Ti4CoCu8Al3 (space group P4/mmm, tetragonal) / hybrid DFT (HSE06) (remark: doubtful: the cell isn't fully relaxed) / net magnetic moment μ: 0.40 μB per atom
CoNi2In3 (space group P-3m1, trigonal) / DFT (PBEsol) / compression modulus: 138 GPa
CdCu2I4 (space group I-42m) / DFT (r2SCAN) / formation energy per atom: -0.56 eV/atom
NiZr4N5 (space group I4/m) / DFT (PBEsol) (remark: without LO-TO splitting) / highest phonon wavenumber at q = 0 (without LO–TO splitting): 558 1/cm
MgMnCoPt (space group F-43m, cubic), in the MgMnRhPt lattice / DFT (PBEsol) / ΘD (elastic): 312.1 K
ordered Ir2Mg0.5Zn0.5Hf (space group I4/mmm, tetragonal) / MS1 / formation energy per atom: -0.73 eV/atom
Sr6AsP2At3 (space group C2/c, monoclinic) / PET-MAD-S 1.6 (machine-learned potential) / arithmetic mean of the Voigt and Reuss shear moduli: 14.47 GPa / E_Hill: 36.58 GPa / frequency of the highest optical mode at Γ in the computed cell: 243.7 1/cm / relative energy vs. the C2/m ordering with 67% heteroatomic pairs: 0.000 meV atom⁻¹ / VRH Poisson's ratio: 0.264 / longitudinal wave velocity of the polycrystalline aggregate: 3.064 km s⁻¹
Mg2AlTaO6 (space group R3, rhombohedral) / MACE-MPA-0 (machine-learned potential) / formation energy per atom: -3.01 eV/atom
CrMoMn2Rh12 (space group I4/mmm, tetragonal) / PET-OMat-S (machine-learned potential) / formation energy per atom: -0.17 eV/atom
W6InSn (space group Pm-3, cubic) / hybrid DFT (HSE06) (remark: doubtful: it includes the strain energy of another functional's geometry) / formation energy per atom: 0.41 eV/atom
K2BaIrO5 (space group Immm, orthorhombic), under 6 GPa / CHGNet 0.3.0 (machine-learned potential) / volume per atom: 15.4 A^3/atom
Mg6Rh2Pt (space group P-3m1, trigonal), under biaxial strain of -2% in the (0001) plane / DFT (PBEsol) / volume per atom: 16.1 A^3/atom
Ni3In2Te2 (space group C2/m), +0.5% biaxial strain in the (100) plane / PET-OMAD-S (machine-learned potential) / energy relative to the unstrained structure: 0.332 meV atom⁻¹ / direction-averaged in-plane stress σip (positive for tension): 0.419 GPa
MnFe5In4 (space group P4/mmm, tetragonal) / DFT (PBEsol) / net magnetic moment μ: 1.18 μB per atom
Cu2Sb-type manganese aluminum germanide, uniaxial strain ε = +0.5% along [100] / rev-vdW-DF2+SOC / net magnetic moment μ: 0.58 μB per atom [expt.: unstrained MnAlGe (Cu2Sb type, P4/nmm): saturation moment per atom = 0.567 μB (spontaneous moment)]
HgRhSi2 (space group P4/nmm, tetragonal) / DFT (PBEsol) / volume per atom: 16.0 A^3/atom
Gd2AgPtAl8Ge4 (space group C2/m, monoclinic) / DFT (r2SCAN) / formation energy per atom: -0.53 eV/atom
AsTe (space group Fm-3m, cubic), uniaxial strain ε = -0.5% along [001] / r²SCAN+D3(BJ) / density of electronic states g(E) within roughly 0.2 eV on either side of the Fermi level: 0.465 states/eV per atom / mean Fermi speed: 16.13 10⁵ m/s / energy relative to the unstrained structure: 0.281 meV atom⁻¹ / σ_uniaxial (tensile > 0): -0.720 GPa
YCu2As2Te2O4 (space group I4/mmm) / rev-vdW-DF2 / volume per atom: 16.3 A^3/atom
TiZnAl (space group P6_3/mmc, hexagonal), uniaxial strain ε = -1% along [1-100] / DFT (r2SCAN) / lattice parameter a: 4.222 Å / length of lattice vector c: 5.883 Å / ρ: 5.098 g cm⁻³ / nearest-neighbor distance averaged over all atoms: 2.570 Å / minimum first-shell distance around Zn: 2.437 Å / longest center-to-vertex distance in the Zn coordination polyhedron: 2.449 Å
tin dioxide (SnO2) (space group P2_1/c, monoclinic) / hybrid DFT (HSE06) / theoretical smallest direct gap: 2.151 eV [expt.: SnO2 (tetragonal, P42/mnm): band gap = 3.6 eV]
Co2AgCu2In (space group P-6m2, hexagonal) / SevenNet-l3i5 (machine-learned potential) / lowest Γ-point phonon frequency excluding acoustic modes (imaginary reported as negative): -67.22 1/cm
magnesium orthosilicate (Mg2SiO4) (space group P-3m1, trigonal), under biaxial strain of -1.6% in the (0001) plane / hybrid DFT (HSE06) / lattice strain Δd/d0 of the (0001) planes: 0.588 %
α-calcium fluoride, under uniaxial strain of +1% in the [111] direction, other dimensions fixed / DFT (PBEsol) / theoretical E_gap: 7.19 eV [expt.: unstrained CaF2 (Fm-3m): band gap = 12.0 eV (approximate value)]
RePd6Au2 (space group C2/m, monoclinic) / DFT-LDA / density of electronic states g(E) within roughly 0.2 eV on either side of the Fermi level: 1.121 states/eV per atom
CoPtNi3Al5 (space group I4mm, tetragonal), under biaxial strain of +1.5% in the (001) plane / DFT (r2SCAN) / lattice parameter a: 4.088 Å / length of lattice vector c: 29.31 Å / ρ: 7.661 g cm⁻³ / nearest-neighbor distance averaged over all atoms: 2.480 Å / minimum first-shell distance around Al: 2.458 Å / longest center-to-vertex distance in the Al coordination polyhedron: 2.891 Å
Os6BSi2 (space group P-62m, hexagonal), in the Fe6BSi2 lattice / HSEsol / theoretical E_gap: 0.00 eV
VTi2 (space group Fd-3m) / LDA (VWN) / density of electronic states g(E) within roughly 0.2 eV on either side of the Fermi level: 2.754 states/eV per atom / largest local spin magnetic moment μ_spin: 0.001 Bohr magnetons
WAu2 (space group P6/mmm, hexagonal) / DFT (PBEsol) / ρ: 19.33 g cm⁻³ / nearest-neighbor distance averaged over all atoms: 2.673 Å / lattice parameter a: 4.619 Å / length of lattice vector c: 2.686 Å / mean distance between the tungsten site and the 14 closest atoms: 2.943 Å
C9H9ClN2O2 (space group P-1, triclinic) / OFR2 / theoretical smallest direct gap: 2.558 eV
ordered Zn0.5Hg0.5S0.25Se0.75 (space group R3m, rhombohedral) / DFT (r2SCAN) / formation energy per atom: -0.53 eV/atom
GdScSn (space group I4/mmm, tetragonal) / DFT (PBEsol) / volume per atom: 26.1 A^3/atom